DFT results

Vacancy-mediated migration of lanthanum in ScAl [Pm-3m, No. 221] (on the Sc sublattice, in a pair with one Sc vacancy) was studied in r²SCAN, where its Bader charge on La at the saddle point equals 0.76 e, its magnetic moment of La at the transition state equals 0 Bohr magnetons, its V_rel (saddle point) equals 16.1 Å³, its closest La-Al contact in the saddle-point configuration equals 3.01 Å and its closest La-Sc contact in the saddle-point configuration equals 3.24 Å.

Within r²SCAN, vacancy-mediated migration of lanthanum in W [Pm-3n, No. 223] (on the W sublattice, in a pair with one W vacancy) is found to have a QTAIM charge of La in the ground-state configuration of 1.00 e, a magnetic moment of La in the lowest-energy state of 0 Bohr magnetons, a ΔV_rel (ground state) of 1.6 Å³ and a nearest lanthanum-tungsten separation in the lowest-energy state of 2.71 Å.

Within r²SCAN, an La atom dissolved interstitially in amorphous ZrSiO4 (charge state q = +2, lowest-energy site per supercell, averaged over supercells) (remark: a learned potential made the glass; charge or spin leaves the guest in some cells) is found to have a q_Bader(La) of 2.31 e and a total magnetic moment of 1 Bohr magnetons.

Vacancy-mediated migration of lanthanum in Nb4N3 [I4/mmm, No. 139] (on the Nb sublattice, in a pair with one Nb vacancy) was studied in r²SCAN, where its Bader charge on La at the saddle point equals 1.43 e, its magnetic moment of La at the transition state equals 0 Bohr magnetons, its V_rel (saddle point) equals 10.6 Å³, its closest La-N contact in the saddle-point configuration equals 2.36 Å and its closest La-Nb contact in the saddle-point configuration equals 3.03 Å.

Within r²SCAN, La_{Si} in TiSi [Pnma, No. 62] is found to have a La Bader charge of 0.32 e, a local magnetic moment on La of 0 Bohr magnetons, an Ω_rel of 17.7 Å³, a nearest La–Ti separation of 2.44 Å and a nearest La–Si separation of 2.87 Å.